Calculations on CsMnIrH6 (P21/c) with r²SCAN yield a maximum atomic magnetic moment μ_max of 3.81 Bohr magnetons, a μ0M of 0.00 T and a FM stabilisation energy against the most favourable competing order of -98 meV per magnetic atom.
Calculations on MoY2O7 (P2_1/c, #14) with r²SCAN+rVV10 yield an enthalpy of formation of -2.85 eV atom⁻¹.
Calculations on MgBaSe2(1 0 2) (Pnma, #62) with r²SCAN+rVV10 yield a surface energy of 0.61 J m-2.
With r²SCAN, we obtain for Ni2B(3 2 1) (I4/mcm, #140) (spin-unpolarized) a surface energy of 2.55 J m-2.
Calculations on ThLaC (R-3m, #166) with r²SCAN+rVV10 yield a theoretical density of 8.12 g cm⁻³ and a cohesive energy of 6.34 eV atom⁻¹.
With r²SCAN, we obtain for Ba3Mo2As4 (Cmcm) a theoretical Eg of 0.00 eV.
With r²SCAN, we obtain for Be3RuCo2 (C2/m, #12) a maximum atomic magnetic moment μ_max of 1.32 Bohr magnetons, a μ0M of 0.00 T, a Fermi-level spin polarization magnitude of 0.00 % and a FM stabilisation energy against the most favourable competing order of -22 meV per magnetic atom.
Calculations on Ni9Ba (P-3, #147) (double counting: fixed, bands: pbesol, kelvin: 600) with PBEsol+DMFT at 600 K with a fixed double counting yield a magnetic-ion character at the poorer band edge in DMFT, set to 0 if gapless or if a wide band determines the gap of 0.00 %.
Calculations on NiCo (P-6m2, #187) (double counting: fixed, bands: pbesol, kelvin: 600) with PBEsol+DMFT at 600 K with a fixed double counting, paramagnetic yield an Eg (DMFT, paramagnetic) of 0.0 eV, a DMFT mass renormalization of 2.19, a DMFT Sommerfeld coefficient Cel/T per formula unit of 35.4 mJ/(mol K²), a maximum persistent local magnetic moment along one axis in the paramagnetic state (DMFT) of 0.90 Bohr magnetons and a maximum root-mean-square z component of the instantaneous local moment in DMFT of 1.64 Bohr magnetons.
Calculations on AlNi5P (P4/mmm, #123) with r²SCAN yield a net spin moment of 0.00 Bohr magnetons per atom.
Calculations on VCoNiNaO6 (C2, #5) with r²SCAN+U yield a theoretical density of 3.96 g cm⁻³ and a decomposition energy (negative if stable) of 103 meV atom⁻¹.
Calculations on Ti2CO2 (Pmmn, #59) with r²SCAN+rVV10 yield a theoretical density of 4.27 g cm⁻³, a decomposition energy (negative if stable) of 216 meV atom⁻¹, a cohesive energy of 6.89 eV atom⁻¹ and a total DOS at the Fermi energy of 0.05 per eV per atom.
Calculations on Ni3Cr3V (P2_1/m, #11) (spin-unpolarized) with r²SCAN yield an atomic volume of 11.1 Å3/atom.
Calculations on CrVO4 (Cc) with r²SCAN+U yield a rigidity modulus of 79 GPa and a Young's modulus of elasticity of 201 GPa.
With rev-vdW-DF2, we obtain for Sn2RbP2 (R-3m, #166) an atomic volume of 27.5 Å3/atom.
Calculations on FeCo2Pt3 (Cmmm) (double counting: fixed, bands: pbesol, kelvin: 600) with PBEsol+DMFT at 600 K with a fixed double counting yield a magnetic-ion character at the poorer band edge in DMFT, set to 0 if gapless or if a wide band determines the gap of 0.00 % and a mean persistent Fe moment (DMFT) of 2.75 Bohr magnetons.